First-principles data

Calculations on matlockite-type BaClH with DFT-HSE06 yield a calculated band gap of 4.36 eV. With DD-r2SCANH with spin-orbit coupling, we obtain for LiO<sub>2</sub>Tl (R-3m) a calculated band gap of 2.63 eV. With DFT-PBE, we obtain for BaIn<sub>4</sub>LaY<sub>2</sub> (P4/mmm) a calculated band gap of 0.00 eV. With r2SCAN+rVV10, we obtain for LiTe<sub>2</sub>Y (I-42d) a calculated band gap of 2.44 eV. Calculations on O<sub>3</sub>SbTl<sub>3</sub> (P2<sub>1</sub>/c) with r2SCAN+rVV10 yield a calculated band gap of 1.96 eV. Calculations on CuNaSe (P4/nmm) with DFT-HSE06 yield a calculated band gap of 1.22 eV. With DFT-r2SCAN, we obtain for BiF<sub>7</sub>Pb<sub>2</sub> (Imm2) a calculated band gap of 4.92 eV. Calculations on O<sub>9</sub>P<sub>3</sub>TlZn (P-6c2) with DD-r2SCANH with spin-orbit coupling yield a calculated band gap of 6.76 eV. Calculations on NbPd<sub>8</sub>Ti (R-3m) with DFT-r2SCAN yield a calculated band gap of 0.00 eV. With DFT-HSE06, we obtain for Ba3Dy2O5Cl2 (I4/mmm) (remark: 4f levels left out) a calculated band gap of 5.02 eV. With DFT-HSE06, we obtain for Pb2HgF6 (Immm) a calculated band gap of 4.17 eV. Experimentally, ClNa (Fm-3m) has a band gap of 8.6 eV (ClNa structure). With DD-RSH-CAM, we obtain for rock salt ClNa a calculated band gap of 9.03 eV. Calculations on Cl<sub>2</sub>Sr<sub>2</sub>Te (P-3m1) (start: r²SCAN) with GW (G0W0 from r2SCAN) yield a calculated band gap of 5.02 eV. Calculations on Pb2CdO2I2 (C2/m) with r2SCAN+rVV10 yield a calculated band gap of 2.54 eV. Calculations on B<sub>4</sub>Ir<sub>4</sub>Lu (P4<sub>2</sub>/n) with DFT-r2SCAN yield a calculated band gap of 0.00 eV. With DFT-HSE06, we obtain for Ag<sub>2</sub>I<sub>4</sub>Zn (I-4) a calculated band gap of 3.16 eV.